{"compound": "gas-phase reaction Zn(vinyl)2 → Zn(vinyl) + vinyl", "method": "a collision-limit estimate on r²SCAN-D4//PBE0-D3(BJ)", "remark": "not checked against measurements", "upper limit of log10 k∞ (k∞ in s⁻¹) at 200 °C": -16.2, "upper limit of log10 k∞ (k∞ in s⁻¹) at 300 °C": -10.1, "upper limit of log10 k∞ (k∞ in s⁻¹) at 400 °C": -5.8}
{"compound": "Cu2O(100) with 5.6 bridging OH per nm² (a model of copper's native oxide)", "system": "reaction [C6H6N]* + Hf(NMe2)4 → NMe2* + [C6H6N]Hf(NMe2)3 (Hf(NMe2)4 = tetrakis(dimethylamido)hafnium) at a full inhibitor layer of aniline (bound by aniline + OH* → C6H6N* + H2O; 4.2 per nm²), 1.43 nm² cell, gas at 10 Pa", "method": "transition-state theory on r²SCAN+rVV10", "remark": "not checked against measurements; a surface atom is drawn up, over an unknown barrier; an inhibitor lifts off the surface, over an unknown barrier; from a constrained structure, not a true saddle; with estimated vibrations", "Arrhenius activation energy referenced to the adsorbed state at 250 °C [eV]": 3.84, "log10(A / s⁻¹) for the reaction from the adsorbed state at 250 °C": 9.9, "common logarithm of the forward reaction rate coefficient (per second, from the adsorbed state) at 250 °C": -27.1, "log10 of the reactive sticking probability at 250 °C": -40.1}
{"compound": "2H-molybdenum disulfide", "system": "indium-on-molybdenum substitution (InMo)", "method": "r²SCAN+rVV10 with HSE06 band edges", "remark": "a lower state may be missing; such peaks were too low in GaN; this method missed its lab check on levels", "peak emission energy E_em for electron capture at charge 0 (if radiative) [eV]": 0.92}
{"compound": "IGZO", "space_group": "No. 10", "system": "sulfur-on-oxygen substitution (SO), Ga and Zn ordered in rows, charge +1, spin 1/2, on the O site with 2 Ga and 2 Zn at a mean 2.03 Å, about Cs symmetry, nucleus: O with 2 Ga at 1.89 Å and 1 Zn at 2.02 Å, 2.92 Å from the atom with the most spin", "method": "DD-PBE0 on HSE06 geometries", "remark": "this charge is never the stable one", "a_iso(¹⁷O) [MHz]": -15.0, "axial component of the ¹⁷O hyperfine tensor, (A∥ − A_iso)/2 [MHz]": -6.44, "nuclear quadrupole coupling constant of ¹⁷O [MHz]": 6.16, "spin-up minus spin-down electron count in the atom's Voronoi cell [electrons]": 0.036}
{"compound": "3L WSe2 (AbA/BcB/CbC)", "system": "registry given bottom first, anions in caps", "method": "HSE06 on r²SCAN+rVV10 geometries", "remark": "not checked against measurements", "CBM weight on layer 2 from the bottom [%]": 46, "CBM weight on layer 3 from the bottom [%]": 27}
{"compound": "AlMe2Cl adsorbed on aminated monoclinic HfO2(001), with 3.8 bridging NH2 and 3.8 bridging OH per nm²", "system": "associative (non-dissociative) adsorption at 0.95 nm⁻²", "method": "RPA@PBEsol//r²SCAN+rVV10", "remark": "not checked against measurements; counts from the monomer, though the vapour can be largely dimers; the surface is metastable, as it has a lower form", "electronic adsorption energy ΔE_ads, exothermic negative [eV]": -1.84}
{"compound": "H-transfer step from adsorbed BHF to the Ir(111) surface, BHF* → BF* + H*", "method": "harmonic transition-state theory on rev-vdW-DF2", "remark": "this method missed its lab check on barriers; the saddle is mainly another motion than the bond's breaking", "log10 of the forward rate coefficient in s⁻¹ at 200 °C": 11.7, "log10 of the forward rate coefficient in s⁻¹ at 300 °C": 11.8, "log10 of the forward rate coefficient in s⁻¹ at 400 °C": 11.9, "log10 of the backward rate constant in site⁻¹ s⁻¹ at 300 °C and unit coverages": -0.3}
{"compound": "the gas-phase reaction Ru(C2H5)Cp(CO)2 + SiH3OH → Ru(OSiH3)Cp(CO)2 + C2H6", "system": "second reactant: a molecular model of a lone silanol, in its smallest model; surface modeled: silica", "method": "PW6B95-D3(BJ)//ωB97X-D3(BJ)", "remark": "not checked against measurements", "298 K reaction enthalpy [kJ mol⁻¹]": -11.2}
{"compound": "4H-SiC", "space_group": "P63mc", "system": "interstitial H next to interstitial O, 4H polytype, charge +1, Cs symmetry, local vibrational mode: the 6th highest of 7, in a phonon gap", "method": "r²SCAN", "remark": "its lab check passed, but had no case like this", "ω_harm [cm⁻¹]": 721, "ω_harm (defect H → D) [cm⁻¹]": 702, "ω_harm (¹⁶O→¹⁸O at defect O) [cm⁻¹]": 702}
{"compound": "amorphous indium zinc oxide with an atomic In:Zn ratio of 1:3", "system": "O atom (bonded to 2 In and 2 Zn; 3.09 Å from the defect) at an O vacancy holding one H (charge -1; as H on metal; the missing O was bonded to 1 In and 3 Zn; nearest metals In at 1.4 Å, Zn at 1.8 Å, Zn at 2.1 Å, Zn at 2.7 Å and Zn at 3.3 Å)", "method": "r²SCAN", "remark": "such values missed their lab check; a learned potential made the glass; it may ionize in a larger cell; metals trap two of the electrons, and in HSE06 such forms are almost never as stable as charge +1; the sign means little, as η is near 1", "¹⁷O quadrupole coupling C_Q (eQV_zz/h) [MHz]": -1.52, "electric-field-gradient (EFG) asymmetry η": 0.91}
{"compound": "silicon-I", "system": "interstitial beryllium (Be_i), overall spin moment 0 μB when the defect charge is +2, 1 μB when it is +1", "method": "HSE06", "configuration coordinate displacement ΔQ for the +2/+1 transition [amu^½ Å]": 3.81, "maximum atomic displacement between charge states +2 and +1 [angstrom]": 1.18}
{"compound": "aqueous cleavage of the Si-H bond of Si(SiH3)(CH3)(OH)-H (a cluster model of silicon with carbon) by F⁻", "system": "3 added explicit waters, c(etchant) = 1 mol/L, along the associative path", "method": "LC-ωPBE-D3(BJ)/SMD//B3LYP-D4", "remark": "this method missed its lab check; in ωB97M-V/SMD it lies below a neighboring minimum, so is no barrier from that side", "ΔG‡(TS1) vs. separated reactants (Si–F formation, 25 °C) [kJ mol⁻¹]": 49.5, "ΔG‡ for H transfer via TS3 measured from the separated reactants at 25 °C [kJ mol⁻¹]": 77.3}
{"compound": "aqueous complexation reaction Cu(H2O)4⁺ + CH3O3S⁻ = Cu(CH3O3S)(H2O)3⁰ + H2O", "system": "ligand, in any protonation state: methanesulfonate", "method": "ωB97M-V/SMD//B3LYP-D4 with no outer waters", "remark": "this method missed its lab check; the method's mean absolute error on like measurements is 8.1 log units", "log10 of the complex formation constant at 25 °C": 0.1, "standard reaction Gibbs energy at 25 °C [kJ mol⁻¹]": -0.7}
{"compound": "gas-phase reaction Zr(NEtMe)(OMe)3 → Zr(OMe)3 + NEtMe", "method": "a collision-limit estimate on r²SCAN-D4//PBE0-D3(BJ)", "remark": "not checked against measurements", "upper limit of log10 k∞ (k∞ in s⁻¹) at 200 °C": -15.9, "upper limit of log10 k∞ (k∞ in s⁻¹) at 300 °C": -9.5, "upper limit of log10 k∞ (k∞ in s⁻¹) at 400 °C": -5.0}
{"compound": "InMe3 adsorbed on GaN(0001), with NH2 on three in four of the top Ga atoms and NH3 on the rest", "system": "associative (non-dissociative) adsorption at 0.95 nm⁻²", "method": "ωB97M-V//r²SCAN+rVV10", "remark": "not checked against measurements; the slab has an unscreened polarization field", "electronic adsorption energy ΔE_ads, exothermic negative [eV]": -0.89}
{"compound": "monoclinic ZrO2 (P21/c) alloyed with Lu and Nb at 3.12% and 3.12% of the metal sites, respectively", "system": "fully relaxed, single Zr30LuNbO64 SQS", "method": "PBEsol", "remark": "not checked against measurements", "energy relative to the polar orthorhombic Pca2_1 phase [meV per formula unit]": -51.2}